DFT results

Crystal & Case & Method & Remark & Result \\
\hline
polar orthorhombic (Pca21) HfO2 with Cr on 6.25% of the cation sites and compensating vacancies on 1.56% of the O sites & stress-free, one quasi-random Hf30Cr2O63 cell & r²SCAN+rVV10 & - & average Born effective charge of Cr 3.40 e; average Born effective charge of Hf 5.19 e; average Born effective charge of O -2.58 e \\
a-InZnO (In:Zn = 2:1) & In atom (bonded to 6 O at 2.15 to 2.27 Å), non-defective cell, melt-quench realization 2 & r²SCAN with semicore states & such values missed their lab check, which had only other elements; a learned potential made the glass & ¹¹⁵In NQCC (C_Q) 97 MHz \\
the gas-phase dissociative electron attachment e⁻ + Mo(O)Me → MoMe⁻ + O & - & PBE0-D3(BJ)//ωB97X-D3(BJ) & not checked against measurements & E_th (thermochemical, 0 K) 5.44 eV \\
a-SiO2 terminated by OH at an areal density of 4.1 nm⁻² & band of the bend of OH bonded to Si (mixed with the Si-O stretch of OH bonded to Si; motion of the slab's own bonds; one mode per cell) at the reacting site after the step O-H* + Si(nPr)Cl3 → O-Si(nPr)Cl2* + HCl, cell area 1.5 nm² & r²SCAN+rVV10 & not checked against measurements; one small patch, and a learned potential made the glass; the product may have lower forms & IR intensity per cell with the field normal to the surface 0.0 km/mol \\
am-InGaZnO4 & O atom (bonded to 1 In and 2 Ga; 2.55 Å from the defect) at interstitial H (charge -1; as H on metal; nearest metals Ga at 1.6 Å, Zn at 1.8 Å, Ga at 2.9 Å, In at 3.0 Å and Ga at 3.2 Å) & LAK on r²SCAN geometries & such values missed their lab check; a learned potential made the glass; usually not the lowest form at this charge & NQCC C_Q for ¹⁷O 5.17 MHz \\
amorphous InGaZnO_x (In/Ga/Zn molar ratio 2/1/1) & Ga atom (with a share of the trapped electrons; neighbours O at 1.86 and 1.90 Å; H at 1.99 Å; nearest metal Ga at 2.48 Å; 1.99 Å from the defect) at an O vacancy holding one H (charge -1; as H on metal; the missing O was bonded to 1 In, 1 Ga and 1 Zn; nearest metals Zn at 1.9 Å, In at 2.2 Å, Ga at 2.4 Å, Ga at 3.0 Å and Ga at 3.4 Å) & r²SCAN ΔSCF & not checked against measurements; a learned potential made the glass; metals trap two of the electrons, and in HSE06 such forms are almost never as stable as charge +1; includes a lasting rearrangement of the glass; without the cell's charged background, about 0.2 eV higher per unit of positive charge & core-electron binding energy shift ΔCEBE of Ga 2p from the Ga mean in the defect-free film 0.02 eV \\
Ruddlesden-Popper Sr4Ti3O10 & (001) film at +0.5% biaxial strain, space group Cmc21, the ideal Ruddlesden-Popper cell's axes a ≤ b & DFT (PBEsol) & not checked against measurements; its symmetry isn't settled & length of lattice vector a 3.906 Å; lattice parameter b 3.906 Å; length of lattice vector c 27.921 Å; unit-cell volume per formula unit (V/Z) 212.99 Å^3; avg. ∠M–X–M (X = anion linking MX₆ octahedra) 176.6 deg \\
NH2/NH-terminated β-Si3N4(0001) (6.0 and 6.0 nm⁻², respectively) & reaction N-SiH3* + NH2 → N-SiH2* + NH3 (hydrogen abstraction by a radical; following N-H* + SiH3(NiPr2) → N-SiH3* + HNiPr2; the grafted Si is bonded to one NH of the surface), 1.50 nm² supercell & RPBE//r²SCAN+rVV10 & not checked against measurements & reaction energy from separated reactants to separated products -1.01 eV; reaction energy ΔE_r before product desorption, referenced to the separated reactants -0.99 eV; energy of desorption of the volatile reaction product -0.02 eV \\
gaseous MoHF2⁺ & triplet, cation of: difluorohydridomolybdenum & PBE0-D3(BJ)//ωB97X-D3(BJ) & the singlet is spin-contaminated, so the true gap may differ much & E_el(S = 0) − E_el(S = 1) 0.28 eV \\
amorphous InGaZnO_x (In/Ga/Zn molar ratio 10/1/1) & In atom (bonded to 5 O; to 6 O without the defect; 3.89 Å from the defect) at an O vacancy (charge +2; the missing O was bonded to 2 In and 1 Zn; nearest metals In at 2.1 Å, Zn at 2.2 Å, In at 2.6 Å, In at 3.3 Å and In at 3.4 Å) & LAK on r²SCAN geometries & such values missed their lab check, which had only other elements; a learned potential made the glass & ¹¹⁵In NQCC (C_Q) 156 MHz \\
Mg dissolved interstitially in amorphous silicon nitride SiN:H with 20% H & q = 0, average of the lowest-energy sites of the cells & HSE06 on r²SCAN geometries & not checked against measurements; the glass is a bond-switching model; the guest binds to a flaw of the glass in some cells & E_sol vs. isolated Mg atom -2.16 eV \\
amorphous InGaZnO_x (In/Ga/Zn molar ratio 4/2/3) & In atom (bonded to 6 O; 2.92 Å from the defect) at interstitial H (charge -1; as H on metal; nearest metals Zn at 1.6 Å, In at 2.1 Å, In at 2.9 Å, In at 3.0 Å and In at 3.1 Å) & HSE06 on r²SCAN geometries & such values missed their lab check, which had only other elements; a learned potential made the glass; usually not the lowest form at this charge & ¹¹⁵In NQCC (C_Q) -129 MHz \\